First-principles data

crystal, symmetry, system, method, remark, isotropic hyperfine parameter a for ²⁷Al [MHz], ²⁷Al dipolar hyperfine coupling b (A∥ = a_iso + 2b) [MHz]
wurtzite aluminum nitride, -, "Tc-for-Al substitution, charge +1, spin 1/2, about Cs symmetry, nucleus: Al with 4 N at 1.87 to 1.92 Å, 2.97 Å from the atom with the most spin, mean of 2 alike", DD-PBE0 on HSE06 geometries, the isotropic part lacks core polarization, 6.78, 0.89
α-aluminum oxide, -, "Ca-for-Al substitution paired with a F-for-O substitution, charge +1, spin 1/2, about C1 symmetry, nucleus: Al with 6 O at 1.80 to 2.17 Å, 2.17 Å from the atom with the most spin", DD-PBE0 on HSE06 geometries, the isotropic part lacks core polarization, -26.1, 0.56
alpha-quartz silica, -, "Al-for-Si substitution paired with a Sn-for-Si substitution, charge 0, spin 1/2, about C1 symmetry, nucleus: Al with 4 O at 1.69 to 1.82 Å, part of the defect, 1.82 Å from the atom with the most spin", HSE06, "HSE06, which gave the structure, may spread the hole too far; the isotropic part lacks core polarization", -26.1, 0.79
hafnium silicate, "I41/amd, tetragonal", "Al-for-Si substitution paired with an interstitial H atom, charge +1, spin 1/2, about C1 symmetry, nucleus: Al with 4 O at 1.68 to 1.81 Å, part of the defect, 1.81 Å from the atom with the most spin", r2SCAN on HSE06 geometries, the isotropic part lacks core polarization, -20.2, 1.15